Computed values

| Crystal | Symmetry | Case | Functional | Remark | Result |
|---|---|---|---|---|---|
| Sc3S2 | R-3m, no. 166 | point defect Ar_i^{0}, supercell size: 35 atoms, chemical potential limit: Sc-rich | r2SCAN | - | formation energy 3.89 eV |
| Tl5F3Br2 | C2/m, no. 12 | - | PBEsol | - | transverse speed of sound in a polycrystal 0.774 km/s; elastic Debye temperature 85.52 K |
| YbZn2As2 | P-3m1 | - | HSE06 | doubtful | density of states within about 0.4 eV of the Fermi level 0.009 states/eV per atom |
| CoNi4Cu | P4/mmm | - | SevenNet-l3i5 (machine-learned potential) | - | formation energy -0.01 eV per atom |
| Pd4SrSi | Pmma, no. 51 | point defect Sr_i^{0}, supercell size: 24 atoms | r2SCAN | - | density of states within about 0.4 eV of the Fermi level 0.385 states/eV per atom |
| Ni14Pt2CoMnPd6 | Fmm2, no. 42 | - | r2SCAN | - | volume 12.3 Å³ per atom |
| AuInO2 | R-3m | neutral In-on-Au antisite, 28-atom cell, from the pure elements | vdW-DF-cx | doubtful: it includes the strain energy of another functional's geometry | formation energy -1.32 eV |
| TiSiC2 | Pmc21, no. 26 | substitutional vanadium on the Ti site, substituted fraction x = 1/8 | PBEsol | doubtful: it relaxed to a cell whose proportions differ from the given one's by over 8% | substitution energy 1.04 eV |
| ZnAg8Au2(001) slab | C2/m, no. 12 | 12.3 Å thick layer | HSE06 | - | work function 4.20 eV |
| ordered In0.6Ga0.4As0.4Sb0.6 | C2, no. 5 | point defect Se_As (next to 4 In), substituted fraction x = 1/6 | r2SCAN | - | substitution energy 0.02 eV |
| AlAuCaSr(010) slab | Amm2, no. 38 | 6.5 Å thick layer | r2SCAN | doubtful | density of states within about 0.2 eV of the Fermi level 0.900 states/eV per atom |
| ScGe2BiSe5 | P3m1 | Ag substituting for Ge (site 2 of 2), 1 in 8 | r2SCAN+rVV10 | - | substitution energy -0.10 eV |
| zinc blende ZnSe | - | point defect Si_Se, substituted fraction x = 1/16 | r2SCAN | - | lattice constant a 5.667 Å; mean distance from the doped site to its 4 nearest neighbours 2.415 Å; change in volume per atom 0.084 % |
| Pd5Al2 | C2/c | (001) surface, 3.6 Å film | HSE06 | doubtful | density of states within about 0.2 eV of the Fermi level 0.218 states/eV per atom |
| In2Ti2N(11-20) slab | R-3m, no. 166 | 10.9 Å thick layer | r2SCAN | - | work function 3.76 eV |
| ordered In0.8Ga0.2As0.2Sb0.8(100) slab | I-4m2, no. 119 | 9.0 Å thick layer | r2SCAN | - | ionization energy 4.75 eV |
| AgV4S8(001) slab | I-4m2, no. 119 | 4.8 Å thick layer | r2SCAN | - | mean distance to the nearest neighbour 2.280 Å; distance between the film's outermost nuclei 3.073 Å; shortest distance between two atoms 2.246 Å |
| CuPtSc(110) slab | I4mm, no. 107 | 9.5 Å thick layer | WC | - | work function 3.55 eV |
| TiZr2S2Se4 | P3m1, no. 156 | point defect Zr_Se^{0} (site 2 of 4), 36-atom supercell, elemental reference states | PET-MAD-S 1.6+D3(BJ) (machine-learned potential) | doubtful: a label or description may not fit the structure that was computed | formation energy 2.20 eV |
| Sn2Ti2ZrS10 | P3m1, no. 156 | point defect Zr_Ti^{0} (site 2 of 2), supercell size: 45 atoms | HSEsol+SOC | - | computed widest gap near the Fermi level 1.206 eV; computed gap between filled and empty levels 1.206 eV |
| SnInLa14 | P4/mmm, no. 123 | point defect v_La^{0} (site 1 of 5), supercell size: 32 atoms | PBEsol | - | density of states within about 0.4 eV of the Fermi level 1.378 states/eV per atom |
| ordered In0.5Ga0.5P0.75As0.25 | Amm2, no. 38 | point defect v_Ga^{0} (next to 2 As and 2 P), 32-atom supercell, elemental reference states | r2SCAN | - | formation energy 4.09 eV |
| Co2GaGe | Fm-3m | - | SevenNet-0 (machine-learned potential) | - | longitudinal speed of sound in a polycrystal 5.291 km/s; transverse speed of sound in a polycrystal 2.172 km/s; elastic Debye temperature 319.4 K |
| NbTaCdO6 | Cm, no. 8 | - | MS-PBEl | - | volume 13.8 Å³ per atom |
| Ga2ScYN4 | P2/m, no. 10 | point defect v_N^{0} (next to 3 Ga, 1 Sc and 2 Y), 32-atom supercell, elemental reference states | r2SCAN+D3(BJ) | - | formation energy 3.20 eV |
| ScRa2SbO6 | Fm-3m, no. 225 | point defect Se_O, 4.17% Se doping | HSE06 | - | computed widest gap near the Fermi level 3.773 eV; computed gap between filled and empty levels 3.773 eV |
| Ga4Co5Mg(110) slab | P4/mmm, no. 123 | 4.1 Å thick layer | HSE06 | doubtful: it includes the strain energy of another functional's geometry | surface energy 0.51 J/m² |
| GaPtMg2Sr | - | (100)-cut slab, t ≈ 9 Å, outermost Ga atoms replaced with In | PBEsol | - | work function 3.45 eV |
| Tl3FeCl5 | Fmmm | neutral Tl vacancy (9-fold site), 36-atom cell | HSE06 | doubtful | computed widest gap near the Fermi level 2.187 eV |
| Mo2As2P | Cm, no. 8 | - | r2SCAN | - | volume 16.8 Å³ per atom |
| Heusler SnPd2Hf(110) slab | Fm-3m, no. 225 | 11.5 Å thick layer | LDA | doubtful: it includes the strain energy of another functional's geometry | surface energy 1.59 J/m² |
| Zr3SiO | Cmcm, no. 63 | point defect Pb_Zr (site 2 of 2), 16.7% Pb doping | r2SCAN | - | density of states within about 0.4 eV of the Fermi level 0.505 states/eV per atom |